Computed values

When diffusion of the Si vacancy in bulk CoSi2 is calculated with RPBE+D4 (remark: the same calculation in r2SCAN missed its lab check), the migration activation energy is 1.86 eV.

When oxygen vacancy in amorphous In–Ga–Zn–O (In:Ga:Zn = 2:1:3) (mean over 5 sites with 1 In + 1 Ga + 2 Zn around the O site, Fermi level at the conduction band minimum, against ½O2) is calculated with HSE06 (remark: a learned potential made the glass; not checked against measurements), the defect formation energy, q = +2 is 2.44 eV.

We ran HSE06 + Boltzmann transport with a constant relaxation time on cubic LuPb$_3$ (space group Pm$\bar{3}$m, cubic) (r2SCAN lattice parameters and atomic positions) (remark: the same calculation in r2SCAN missed its lab check on Hall coefficients for a constant mean free path) and found that its ordinary Hall coefficient for ω$_{cτ}$ ≪ 1 at 295 K (R$_H$ < 0 for electrons) is 1.06 ×10⁻¹⁰ m³/C.

When a Ga atom (bonded to 5 O at 1.91 to 1.98 Å) in amorphous InGaZnO_x (In/Ga/Zn molar ratio 2/2/1) (undefected host, quenched structure no. 4) is calculated with LAK on r2SCAN geometries (remark: such values missed their lab check; a learned potential made the glass), the C_Q(⁷¹Ga) is -14.7 MHz.

When the reaction cyclo[CCHCHCHCH]* → CHCHCHCHC* on Mo(321) is calculated with harmonic transition-state theory on optB88-vdW//rev-vdW-DF2 (remark: the same calculation in rev-vdW-DF2 missed its lab check on barriers; the barrier may be far too high, as the path may not begin at the reactant's lowest pose), the log10 k$_{fwd}$ (s⁻¹) at 200 °C is 1.4, the log10 k$_{fwd}$ (s⁻¹) at 300 °C is 3.5, the log10 k$_{fwd}$ (s⁻¹) at 400 °C is 4.9 and the log10(k_−1/s⁻¹), reverse step, T = 300 °C is -0.6.

We ran HSE06 on a regular Al-O bond near the interface of amorphous HfO2 on amorphous Al2O3 (0.3 Å into the amorphous Al2O3 from interface 2, total charge 0, reaction: among the atoms of Al-O + H2, a step that breaks H-H and forms Hf-H, Hf-H and O-H) (remark: one path at one site in one model; not checked against measurements) and found that its ΔE$_{IS}$ vs. neutral site + H$_2$(g) is 0.65 eV and its energy of the reaction-path end point relative to the neutral site and H$_2$ at infinite separation is 1.49 eV.

We ran HSE06 on polar orthorhombic (Pca21) ZrO$_2$ with Sc on 6.25% of the cation sites and compensating vacancies on 1.56% of the O sites (zero external stress, random alloy modelled by one Zr$_{30}$Sc$_2$O$_{63}$ SQS) (remark: not checked against measurements) and found that its ⟨ε$_∞$⟩ is 4.63.

When the initial uptake of isopropoxodimethylaluminium after the inhibitor acetic acid (100 Pa; a full layer wherever it stays) on bare Ru(0001) versus amorphous Al2O3 with 7.2 OH per nm² (precursor at 10 Pa) is calculated with transition-state theory on r2SCAN+rVV10 (no better than guessing on published processes) (remark: this method missed its lab check on sticking probabilities; first steps on ideal surfaces, not a film's selectivity; one patch of a glass that a learned potential made; the slab has a lower form; this approach missed its lab check on selectivity; uptake on Al2O3 may be too low; uptake on Ru(0001) may be too low), the lg of the substrate-to-substrate uptake rate ratio, Ru(0001) divided by Al$_2$O$_3$, T = 150 °C is 5.8 and the lg of the substrate-to-substrate uptake rate ratio, Ru(0001) divided by Al$_2$O$_3$, T = 250 °C is 5.2.